Zn₂GaAl₃O₈ in No. 8, +1% [010] uniaxial strain; GGA-PBEsol (remark: doubtful); hole mass (harmonic mean over directions) 1.486 m_e
LaScO₃ (lanthanum scandium oxide) in No. 156, at a pressure of 8 GPa; revPBE (remark: doubtful); hole mass (harmonic mean over directions) 2.059 m_e
InAlPAs in Pmm2, -2% uniaxial strain along [100]; PBEsol+D3(BJ); hole mass (harmonic mean over directions) 0.178 m_e
CdZnTe₂ in No. 160, +2% biaxial strain in (0001), no Poisson relaxation; PBE+rVV10L; hole mass (harmonic mean over directions) 0.161 m_e
Li₃N (trilithium nitride) in No. 191, (0001)-plane biaxial strain: -0.5%; r²SCAN; hole mass (harmonic mean over directions) 1.401 m_e; energy relative to the unstrained cell 0.626 meV/atom; mean in-plane stress, positive in tension -0.984 GPa
Sn₃Pb₃SeS₂Te₃ in No. 8; GLLB-SC; hole mass (harmonic mean over directions) 0.134 m_e
K2SnF6 in P-3; r²SCAN (remark: doubtful); hole mass (harmonic mean over directions) 6.544 m_e
KBiO2 in R-3m; rev-vdW-DF2; hole mass (harmonic mean over directions) 2.116 m_e
Na6STeCl2 in C2; GGA-PBE; hole mass (harmonic mean over directions) 1.317 m_e
Sr₄PtO₆ in No. 167, +2% [1-100] uniaxial strain; GGA-PBEsol (remark: doubtful); hole mass (harmonic mean over directions) 2.931 m_e
BiTaC₂ in No. 160; r2SCAN+rVV10 (remark: doubtful); hole mass (harmonic mean over directions) 0.554 m_e
InSc₂AlN₄ in No. 115, -2.25% uniaxial deformation along [100], cell otherwise fixed; GGA-PBE; hole mass (harmonic mean over directions) 1.069 m_e; energy relative to the unstrained cell 5.723 meV/atom; uniaxial stress, positive in tension -5.746 GPa
TiSiC₂ in No. 156, (11-20)-plane biaxial strain: -1.5%; GGA-PBEsol; hole mass (harmonic mean over directions) 0.615 m_e; energy relative to the unstrained cell 6.489 meV/atom; mean in-plane stress, positive in tension -5.500 GPa
Ge₂SSe, two-dimensional structure; r²SCAN; hole mass (harmonic mean over directions) 0.115 m_e
Zn3SSe2 in Cmc21, -3% biaxial strain in the (100) plane; GGA-PBE; hole mass (harmonic mean over directions) 0.360 m_e
Ca₅As₃H in No. 193, (0001)-plane biaxial strain: +2%; GLLB-SC; hole mass (harmonic mean over directions) 0.281 m_e
W₄SSe₆Te in No. 8, (100)-plane biaxial strain: -0.75%; r2SCAN+D3(BJ); hole mass (harmonic mean over directions) 0.941 m_e; energy relative to the unstrained cell 1.796 meV/atom; mean in-plane stress, positive in tension -1.798 GPa
Zn4Te2SSe in P1; GGA-PBEsol; hole mass (harmonic mean over directions) 0.210 m_e; energy relative to the Amm2 order -2.063 meV/atom
8H-SiC in P63mc, -1.5% biaxial strain in the (0001) plane; GFN1-xTB (tight binding); hole mass (harmonic mean over directions) 1.026 m_e; energy relative to the unstrained cell 8.008 meV/atom; mean in-plane stress, positive in tension -7.756 GPa [experiment: unstrained SiC (phase not stated): hole mass = 1 m_e (mean value)]
α-Si3N4 in P31c, +2.4% uniaxial strain along [11-20]; GGA-PBE (remark: doubtful); hole mass (harmonic mean over directions) 1.382 m_e
rhombohedral lithium metaniobate in No. 161, -1.2% [0001] uniaxial strain; GGA-PBE; hole mass (harmonic mean over directions) 1.991 m_e; energy relative to the unstrained cell 1.032 meV/atom; uniaxial stress, positive in tension -2.262 GPa
Pb2Zn2S3Se in P3m1, on the lattice of Cd2Zn2S3Se; AM05+U; hole mass (harmonic mean over directions) 1.003 m_e
BiSbO₄ (bismuth antimonate) in No. 65, +1.6% biaxial strain in (001), no Poisson relaxation; GGA-PBEsol; hole mass (harmonic mean over directions) 0.693 m_e; energy relative to the unstrained cell 6.834 meV/atom; mean in-plane stress, positive in tension 5.005 GPa
LiBiV4O12 in P-1; LDA+U; hole mass (harmonic mean over directions) 0.866 m_e
AlSe, sheet, -0.75% uniaxial strain along a shortest lattice vector; PBEsol+D3(BJ); hole mass (harmonic mean over directions) 0.823 m_e; energy relative to the unstrained cell 0.421 meV/atom; uniaxial stress, positive in tension -0.353 N/m
WMoTe₄ in No. 187; LDA+SOC; hole mass (harmonic mean over directions) 0.401 m_e
IrHf2TaO8 in Cmm2; LDA; hole mass (harmonic mean over directions) 1.520 m_e
Sr2AlSbO6 in Fm-3m; PBE+D4 (remark: doubtful); hole mass (harmonic mean over directions) 0.943 m_e
ScAlO₃ (scandium orthoaluminate) in No. 140; GGA-PBE (remark: doubtful); hole mass (harmonic mean over directions) 1.109 m_e
LiBiTi₂O₆ in No. 146, +2% biaxial strain in (0001), no Poisson relaxation; r2SCAN+SOC; hole mass (harmonic mean over directions) 2.973 m_e; energy relative to the unstrained cell 7.871 meV/atom; mean in-plane stress, positive in tension 5.237 GPa
HfZrS₄, two-dimensional structure, biaxial strain ε_∥ = +6%; GGA-PBEsol (remark: doubtful); hole mass (harmonic mean over directions) 1.076 m_e
ZrGeO₄ (zirconium orthogermanate) in No. 119, at a pressure of 4 GPa; r²SCAN; hole mass (harmonic mean over directions) 4.800 m_e